compound & case & theory & remark & result \\
\hline
an As vacancy near the interface of pseudomorphic In0.5Al0.5As on In0.5Ga0.5As(001) & 6.6 Å into the In0.5Ga0.5As from interface 1, at a site bonded to 2 Ga + 2 In, Fermi level at the VBM of In0.5Ga0.5As, against grey As & HISS & one site in one model; the defect moves or rebonds away from this site; not converged with the cell's size; not checked against measurements & formation energy for a defect charge of -3 6.81 eV \\
near-interface oxygen vacancy in the a-Al$_{2}$O$_{3}$/SnO(001) stack & 7.6 Å into the SnO from interface 2, at a site bonded to 4 Sn, Fermi level at the VBM of SnO, against O2 molecules & HISS & one site in one model; not checked against measurements & formation energy for a defect charge of +1 4.31 eV; formation energy for a defect charge of 0 4.26 eV \\
oxygen vacancy (V_O) close to the interface between amorphous La$_{2}$O$_{3}$ and amorphous SiO$_{2}$ & 1.5 Å into the amorphous La2O3 from interface 2, at a site bonded to 4 La, Fermi level at the VBM of amorphous La2O3, against O2 molecules & r²SCAN & one site in one model; a nearby site is lower; a lower state of another sort isn't counted; not converged with the cell's size; not checked against measurements & formation energy for a defect charge of +1 3.52 eV \\
V_O near the interface of orthorhombic Hf$_{0.5}$Zr$_{0.5}$O$_{2}$ with its (100) face on amorphous Al$_{2}$O$_{3}$ & 5.8 Å into the orthorhombic Hf0.5Zr0.5O2 from interface 2, at a site bonded to 2 Hf + 1 Zr, Fermi level at the VBM of orthorhombic Hf0.5Zr0.5O2, against O2 molecules & HISS & one site in one model; not checked against measurements & formation energy for a defect charge of +2 -2.20 eV; formation energy for a defect charge of +1 2.13 eV; formation energy for a defect charge of 0 6.91 eV \\
fluorine interstitial (F_i) in a-In-Ga-Zn-O with In:Ga:Zn = 5:1:3 & at a site where it rests at charge -1 as a fluoride ion, with F bonded to Ga at 2.10 Å, In at 2.33 Å, Zn at 2.35 Å, In at 2.48 Å, Fermi level at the conduction band minimum, against ½F2 & HSE06 (relaxed in HSE06) & a learned potential made the glass; not checked against measurements; one site in one model & energy of formation for charge state -1 -3.20 eV \\
CHOH on Mo(321) precovered with 1.2 ethylbenzene molecules per nm² & 1.67 nm² cell, PhEt: ethylbenzene & rev-vdW-DF2 & this method missed its lab check on clean surfaces & E$_{f}$ [CH$_{4}$(g)/H$_{2}$O(g)/H$_{2}$(g) reference] 0.88 eV \\
CHNC* on Co/Si-terminated CoSi$_{2}$(110) & - & rev-vdW-DF2 & this method missed its lab check & E$_{f}$ [CH$_{4}$(g)/NH$_{3}$(g)/H$_{2}$(g) reference] 3.54 eV \\
interstitial N near the interface of SiO2 on Si(001) (model 2) & 1.3 Å into the Si from interface 1, bonded to 3 Si at charge +1, bonded to 3 Si at charge -1, Fermi level at the VBM of Si, against N2 molecules & HISS & one site in one model; not checked against measurements & formation energy for a defect charge of +1 -1.14 eV \\
SiI$_{2}$N(CH$_{3}$)$_{2}$(ads) on the mixed Mo–Si termination of tetragonal MoSi$_{2}$(110) & - & RPBE//rev-vdW-DF2 & the same calculation in rev-vdW-DF2 missed its lab check; an adsorbate has partly split; some starts fell apart, so it may be short-lived & E$_{f}$ vs. CH$_{4}$(g), NH$_{3}$(g), SiH$_{4}$(g), HI(g) and H$_{2}$(g) -0.62 eV \\
interstitial H near the interface of SiO2 on 4H-SiC(11-20) & 4.3 Å into the amorphous SiO2 from interface 1, bonded to 1 O at charge +1, bonded to 1 Si at charge -1, Fermi level at the VBM of 4H-SiC, against H2 molecules & HISS & one site in one model; not checked against measurements & formation energy for a defect charge of -1 4.26 eV \\
SiHCl2 adsorbed on Si-terminated IrSi(011) (axes b < a < c) precovered with 5.1 F per nm² & 1.57 nm² cell & rev-vdW-DF2 & this method missed its lab check on clean surfaces & E$_{f}$ [HCl(g)/SiH$_{4}$(g)/H$_{2}$(g) reference] -2.95 eV \\
V_In near the Al$_{2}$O$_{3}$/In$_{0.5}$Ga$_{0.5}$As(001) interface (As-terminated In$_{0.5}$Ga$_{0.5}$As) & 8.4 Å into the In0.5Ga0.5As from interface 2, the lower As-terminated (001) face of In0.5Ga0.5As against Al2O3, at a site bonded to 4 As, Fermi level at the VBM of In0.5Ga0.5As, against tetragonal In & HISS & one site in one model; the defect moves or rebonds away from this site; not converged with the cell's size; a hybrid's energy for a metal is a doubtful reference; not checked against measurements & formation energy for a defect charge of +1 3.31 eV \\
iPr-amd adsorbed on Al/Cu-terminated θ-CuAl2(101) & iPr-amd: N,N'-diisopropylacetamidinate & r2SCAN+rVV10//rev-vdW-DF2 & the same calculation in rev-vdW-DF2 missed its lab check & E$_{f}$ [CH$_{4}$(g)/NH$_{3}$(g)/H$_{2}$(g) reference] 5.88 eV \\
CH$_{3}$CCHC(CH$_{2}$)O adsorbed on the NiSi (010) facet terminated by nickel and silicon (b axis shortest, c axis longest) & - & RPBE//rev-vdW-DF2 & the same calculation in rev-vdW-DF2 missed its lab check & E$_{f}$ [CH$_{4}$(g)/H$_{2}$O(g)/H$_{2}$(g) reference] 5.49 eV \\
RhCp(CO) adsorbed on Rh(100) & - & RPBE//rev-vdW-DF2 & the same calculation in rev-vdW-DF2 missed its lab check; a ligand is bound by another atom than usual; an adsorbate's ring lies on the surface, and has nearly left its metal & E$_{form}$ using solid Rh and CH$_{4}$, H$_{2}$O and H$_{2}$ gases as references 7.52 eV \\
interstitial O in amorphous In-Zn oxide (In:Zn = 2:1) & at a site where it rests at charge 0 as a peroxide ion, with O bonded to In at 2.26 Å, In at 2.31 Å, In at 2.34 Å, and O bonded to In at 2.22 Å, In at 2.33 Å, Zn at 2.47 Å, Fermi level at the conduction band minimum, against ½O2 & HSE06 & a learned potential made the glass; not checked against measurements, and a related check on crystals missed; a single hole may be bound too weakly; one site in one model; includes a lasting rearrangement of the glass & energy of formation for charge state -1 0.24 eV \\
SiH$_{2}$CH$_{3}$ on Si-terminated NbSi$_{2}$(10-12) with 5.2 I atoms per nm² preadsorbed & 1.53 nm² cell & optB88-vdW//rev-vdW-DF2 & the same calculation in rev-vdW-DF2 missed its lab check on clean surfaces; the layer rearranges into a higher form than its reference, and a lower one may exist & E$_{f}$ [CH$_{4}$(g)/SiH$_{4}$(g)/H$_{2}$(g) reference] -0.27 eV; shift in adsorption energy vs. the clean surface (positive if weaker) 0.37 eV \\
nitrogen vacancy (V_N) in the vicinity of the SiO$_{2}$/GaN(1-100) interface & 1.7 Å into the GaN from interface 1, at a site bonded to 4 Ga, Fermi level at the VBM of GaN, against N2 molecules & r²SCAN & one site in one model; includes a wider rearrangement of the stack; not checked against measurements & formation energy for a defect charge of +3 1.21 eV; formation energy for a defect charge of -1 6.05 eV \\
SiHI2 adsorbed on Si-terminated TaSi2(10-12) precovered with 7.9 Br per nm² & 1.53 nm² cell & RPBE//rev-vdW-DF2 & the same calculation in rev-vdW-DF2 missed its lab check on clean surfaces; the surface itself rearranges; the layer has a lower arrangement that the search missed; may include a further rebuilding of the surface & E$_{f}$ [HI(g)/SiH$_{4}$(g)/H$_{2}$(g) reference] 0.74 eV \\
In on Hf's site near the interface of amorphous HfO2 on amorphous In3GaZn2O8 & 1.2 Å into the amorphous HfO2 from interface 2, at a site bonded to 6 O, Fermi level at the VBM of amorphous In3GaZn2O8, against tetragonal In and hcp Hf & HISS & one site in one model; a hybrid's energy for a metal is a doubtful reference; not checked against measurements & formation energy for a defect charge of +1 6.14 eV; formation energy for a defect charge of 0 8.22 eV; formation energy for a defect charge of -1 9.68 eV \\
Ge vacancy near the interface in a HfO$_{2}$/SiO$_{2}$/Si$_{0.75}$Ge$_{0.25}$(001) stack, Si$_{0.75}$Ge$_{0.25}$ strained to Si & 3.1 Å into the Si0.75Ge0.25 from interface 4, the lower (001) face of Si0.75Ge0.25 against SiO2, at a site bonded to 2 Ge + 2 Si, Fermi level at the VBM of Si0.75Ge0.25, against Ge & HSE06 & one site in one model; not converged with the cell's size; not checked against measurements & formation energy for a defect charge of +2 3.22 eV; formation energy for a defect charge of +1 3.02 eV; formation energy for a defect charge of 0 3.05 eV; formation energy for a defect charge of -1 3.42 eV; formation energy for a defect charge of -2 4.08 eV \\
atomic H adsorbed on Si-terminated NiSi$_{2}$(111) precovered with 2.6 Si per nm² & 1.15 nm² cell & r2SCAN+rVV10//rev-vdW-DF2 & the same calculation in rev-vdW-DF2 missed its lab check on clean surfaces & formation energy with H$_{2}$(g) as the reference state -0.51 eV; shift in adsorption energy vs. the clean surface (positive if weaker) -0.10 eV \\
CH3O adsorbed on Ir(211) precovered with 12.8 F per nm² & 1.09 nm² cell & r2SCAN+rVV10//rev-vdW-DF2 & the same calculation in rev-vdW-DF2 missed its lab check on clean surfaces; the layer rearranges into a higher form than its reference, and a lower one may exist & E$_{f}$ [CH$_{4}$(g)/H$_{2}$O(g)/H$_{2}$(g) reference] 0.92 eV; shift in adsorption energy vs. the clean surface (positive if weaker) 0.71 eV \\
an interstitial N2 molecule in amorphous Ga-Zn oxide (Ga:Zn = 2:1) & mean over sites beside voids, Fermi level at the conduction band minimum, against N2 gas & r²SCAN & a learned potential made the glass; not checked against measurements; without dispersion & energy of formation for charge state 0 0.52 eV \\